DFT results

formula	symmetry	case	method	electron effective mass [m_e]
B1 N2 Na3	P2<sub>1</sub>/c, no. 14	-	revTPSS	0.44
In1 N4 Sc2 Y1	R-3m, no. 166	-3.6% strain applied along the [0001] axis	DFT-PBEsol	0.39